RbGdTe4 in P4/nbm / r2SCAN+rVV10 and PBEsol / maximum polar-mode LO frequency ω_LO: 169 cm⁻¹
SrB4S7 in Pmn2_1 / r2SCAN / E_f: -0.83 eV/atom
Sr3Ca3As4P2 in P-62m / r2SCAN (remark: signs depend on the cell's orientation) / d11 (SHG): 4.52 pm/V
strontium metatantalate (SrTa2O6) in C2/m, electrons as charge carriers / HSE06 with spin–orbit coupling / maximum PF/τ at room temperature with a Seebeck coefficient of at least 100 μV/K in magnitude: 8.1 ×10¹⁰ W/(m K² s)